First-principles data

Crystal	Symmetry	Case	Theory	Remark	Result
Ga2Ru	Fddd, No. 70	-1% isotropic strain within the (100) plane	r2SCAN	-	calculated smallest direct gap 1.217 eV
Ni2TaMg	Fm-3m, No. 225	keeping the MgTaRu2 lattice	WC	-	net magnetic moment 0.0 μB/atom
PbBrI	P21/m	-	HSE06	-	calculated band gap 3.2 eV
Al5P3NSb	R3m, No. 160	-	PET-OMat-S (machine-learned potential)	-	lowest optical phonon at the zone centre (negative if imaginary) 49.49 cm⁻¹
AlPtNiTi	F-43m, No. 216	-	r2SCAN-L	-	formation energy -0.8 eV/atom
B2NP	Pmn21, No. 31	-	OFR2	-	hole mass (harmonic mean over directions) 0.369 m_e
YScHf2Ag2	P-1	-	HSEsol	-	calculated band gap 0.0 eV
Hf2ZrPtS8	C2/m	-	MACE-MPA-0 (machine-learned potential)	-	lowest optical phonon at the zone centre (negative if imaginary) -44.21 cm⁻¹
CoTe5	P2/m	-	PBEsol	-	lowest optical phonon at the zone centre (negative if imaginary) -63.40 cm⁻¹
GaAlZn2Ag2S6	P1, No. 1	-	PET-MAD-S 1.6 (machine-learned potential)	-	shear modulus (Hill average) 23.56 GPa; Young's modulus (Hill average) 63.24 GPa; Poisson's ratio (Hill average) 0.342; longitudinal speed of sound in a polycrystal 4.818 km/s; transverse speed of sound in a polycrystal 2.360 km/s; elastic Debye temperature 287.0 K
ZrRu2Si	Fm-3m	at 6 GPa	PBEsol	without LO-TO splitting	highest zone-center phonon frequency 273 cm-1
Au4SnSiBi4	Pm	+0.75% biaxial strain in the (001) plane	HSE06	-	density of states within about 0.2 eV of the Fermi level 0.306 states/eV per atom; energy relative to the unstrained cell 0.644 meV/atom; mean in-plane stress, positive in tension 0.426 GPa
Y3CuO6	P-1	-	BLYP	doubtful	hole mass (harmonic mean over directions) 1.441 m_e
BiY2KO6	R3, No. 146	under 8 GPa pressure	r2SCAN	-	lattice constant a 5.763 Å; lattice constant c 15.12 Å; density 5.977 g/cm³; mean distance to the nearest neighbour 2.158 Å; mean distance from the Y site to its 6 nearest neighbours 2.255 Å
BaSrAg2As2	P-3m1	-	HISS	-	calculated band gap 0.8 eV
TiCdCu2S2Se2	Fmm2, No. 42	-	HSE06	-	formation energy -0.8 eV/atom
In3As2Sb	P3m1, No. 156	-	PBEsol0	doubtful: the run may have ended in a false, metastable or unconverged electronic or spin state	calculated smallest direct gap 0.420 eV
GaIn3Au4Hf4	P-43m, No. 215	-	PBEsol	-	bulk modulus 129 GPa
PtTa	P4/nmm, No. 129	-	EAM (force field)	doubtful: it relaxed to a cell whose proportions differ from the given one's by over 8%	lowest optical phonon at the zone centre (negative if imaginary) 91.40 cm⁻¹
MgSc2Pd3	P4/mmm	-	PET-OMat-S (machine-learned potential)	-	lowest optical phonon at the zone centre (negative if imaginary) 78.29 cm⁻¹
CdHgMg5S7	R3m	-	PBEsol	-	formation energy -1.1 eV/atom
TaK3S2Se2	Fmm2, No. 42	-	HSE06	-	calculated band gap 3.2 eV
AuNaHPS4	P1, No. 1	-	r2SCAN+SOC	-	hole mass (harmonic mean over directions) 2.037 m_e
CuBaP	P63/mmc, No. 194	-	r2SCAN	without LO-TO splitting	highest zone-center phonon frequency 227 cm-1